Computed values

According to PBEsol ΔSCF on r2SCAN+rVV10 geometries, a Si atom (bonded to 2 H and 2 Cl) of intact adsorbed SiH2Cl2 on clean β-Si3N4(10-10) surface (coverage 0.76 per nm²) (remark: not checked against measurements; at best metastable, as a reacted form is lower) has a core-level Si 2p3/2 binding-energy shift (relative to Si bonded to 2 H and 2 Cl in gaseous SiH2Cl2) of -0.50 eV.
According to PBEsol ΔSCF on r2SCAN+rVV10 geometries, a Si atom (in a molecule with no bond to the surface; bonded to 2 H and 2 N) of intact adsorbed SiH2(NEt2)2 on hydroxylated α-Al2O3(0001), with 15.3 bridging OH per nm² (coverage 0.73 per nm²) (remark: not checked against measurements) has a core-level Si 2p3/2 binding-energy shift (relative to Si bonded to 2 H and 2 N in gaseous SiH2(NEt2)2) of -0.81 eV.
According to PBEsol ΔSCF on r2SCAN+rVV10 geometries, a Si atom (bonded to H and 3 C) of intact adsorbed SiHMe3 on pristine (-111) facet of m-ZrO2 (coverage 0.75 per nm²) (remark: not checked against measurements; at best metastable, as a reacted form is lower) has a core-level Si 2p3/2 binding-energy shift (relative to Si bonded to H and 3 C in gaseous SiHMe3) of -0.14 eV.
According to r2SCAN ΔSCF on r2SCAN+rVV10 geometries, a Si atom (in Cl3Si; bonded to 3 Cl, and to O of the surface) of the adsorbed product of the step SiCl4 → SiCl3* + Cl* on pristine (-111) facet of m-HfO2 (coverage 0.76 per nm²) (remark: not checked against measurements; the product may have lower forms) has a core-level Si 2p3/2 binding-energy shift (relative to Si bonded to 4 Cl in gaseous SiCl4) of -1.38 eV, an initial-state part of the Si 2p3/2 shift (relative to Si bonded to 4 Cl in gaseous SiCl4) of -0.36 eV and a final-state (screening) part of the Si 2p3/2 shift (relative to Si bonded to 4 Cl in gaseous SiCl4) of -1.02 eV.
According to HSE06 ΔSCF on r2SCAN+rVV10 geometries, a Si atom (in Cl3Si; bonded to 3 Cl, and to C of the surface) of reacted SiCl4 (split into Cl3Si (on C) and Cl (on C)) on bare diamond(100), with symmetric dimers (2×1) (coverage 0.99 per nm²) (remark: not checked against measurements; other products may be lower) has a core-level Si 2p3/2 binding-energy shift (relative to Si bonded to 4 Cl in gaseous SiCl4) of -1.81 eV.
According to r2SCAN ΔSCF on r2SCAN+rVV10 geometries, a Si atom (bonded to 4 Cl, and to F of the surface) of intact adsorbed SiCl4 on AlN(0001) with 0.75 F per top-layer Al atom (coverage 1.00 per nm²) (remark: not checked against measurements; the slab has an unscreened polarization field; at best metastable, as a reacted form is lower; a bond of the surface opens) has a core-level Si 2p3/2 binding-energy shift (relative to Si bonded to 4 Cl in gaseous SiCl4) of 0.91 eV, an initial-state part of the Si 2p3/2 shift (relative to Si bonded to 4 Cl in gaseous SiCl4) of 2.22 eV and a final-state (screening) part of the Si 2p3/2 shift (relative to Si bonded to 4 Cl in gaseous SiCl4) of -1.31 eV.